formula & case & functional & remark & result \\
\hline
clean Si(001)-(2×1) & reaction GeH3SiH3(g) → GeH3* + SiH3* (dissociative adsorption; the two halves go to opposite ends of two neighbouring dimers) at whichever two nearby dimer atoms give the lowest path (bare Si and bare Si), 2.36 nm² supercell & r2SCAN+rVV10 & other bonds change too & d(Ge–Si) at the TS (bond formed) 4.56 Å; TS distance between the two Si atoms that become bonded 2.54 Å; TS bond length of the Ge–Si bond that is cleaved 2.51 Å; minimum possible magnitude of the imaginary frequency at the saddle point 222 cm⁻¹ \\
H-terminated Si(001)-(2×1) except at the reaction site & reaction GeCl4(g) → GeCl3* + Cl* (dissociative adsorption; GeCl3 goes to the Si atom and Cl to the Ge atom) at neighbouring atoms of two dimers in one row (bare Si and bare Ge), 2.36 nm² supercell & r2SCAN+rVV10 & - & d(Ge–Si) at the TS (bond formed) 2.96 Å; d(Cl–Ge) at the TS (bond formed) 3.49 Å; TS bond length of the Ge–Cl bond that is cleaved 2.17 Å; minimum possible magnitude of the imaginary frequency at the saddle point 83 cm⁻¹ \\